Computed values

HSE06 on r2SCAN geometries run on amorphous InGaZnO4 of low density (4.75 g/cm³), H that isn't a hydroxyl's at an O vacancy holding two H (charge +1; with a neutral H atom or a hole on O) (remark: not checked against measurements; a learned potential made the glass; such forms are almost never the stable ones; some sites aren't minima in HSE06; some sites ionize in HSE06) finished: isotropic ¹H hyperfine coupling (mean over 4 sites) = 590 MHz, isotropic ¹H hyperfine coupling (lowest of 4 sites) = 21 MHz, isotropic ¹H hyperfine coupling (highest of 4 sites) = 1104 MHz, scatter (1σ) of the isotropic ¹H hyperfine coupling (over 4 sites) = 583 MHz